Calculated properties

When a surface Hf atom (bonded to 4 O, and to 2 C of the adsorbate; 0.8 Å below the adsorbate-free surface's top heavy atom) beside intact adsorbed RuCp2 on clean (001)-oriented monoclinic HfO₂ surface (coverage 0.95 per nm²) is calculated with r2SCAN ΔSCF on r2SCAN+rVV10 geometries (remark: its lab check passed, but had no case like this; the surface is metastable, as it has a lower form; its calibration, in a metal, may not carry over; a bond of the surface opens; less sure, as electrons probably drifted into a level that the hole pulls down; less sure for a transition metal in a compound), the core-level Hf 4f7/2 binding energy (from the vacuum level of the adsorbate-free surface, calibrated to one measured line) is 22.20 eV.